First-principles data

an adsorbed Zr monomer at a type-B step (triangular microfacet) on Hf(0001) was studied in transition-state theory on PBEsol (remark: the same calculation in r2SCAN+rVV10 missed its lab check on barriers; the saddle is unconfirmed), where its k_edge per path for hopping along the step foot (T = 25 °C) equals 1.1e+10 s⁻¹ and its k_edge per path for hopping along the step foot (T = 100 °C) equals 3e+10 s⁻¹.
Within transition-state theory on PBEsol with r2SCAN+rVV10's prefactor, an adsorbed Fe monomer at a type-B step (triangular microfacet) on Au(111) (remark: the same calculation in r2SCAN+rVV10 missed its lab check on barriers) is found to have a k_edge per path for hopping along the step foot (T = 25 °C) of 280000 s⁻¹, a k_edge per path for hopping along the step foot (T = 100 °C) of 7.2e+06 s⁻¹, a k_edge per path for hopping along the step foot (T = 250 °C) of 3e+08 s⁻¹ and a k_edge per path for hopping along the step foot (T = 400 °C) of 2.4e+09 s⁻¹.